DFT results

crystal & space group & theory & remark & result \\
\hline
trigonal Cd4 Hg2 Se1 Te5 & P3m1 & SOGGA & without LO-TO splitting & highest zone-center phonon 184 cm-1 \\
tetragonal Ta2 Te1 & P4/nmm & HSE06+D3(BJ) & - & density of states within about 0.2 eV of the Fermi level 0.580 states/eV per atom \\
tetragonal N2 Nb1 Ti2 W1 & P4mm & DFT-LDA & - & formation energy -0.8 eV/atom \\
PbSi4C5 & I-4 & DFT (PBEsol) & - & elastic Debye temperature 765.7 K \\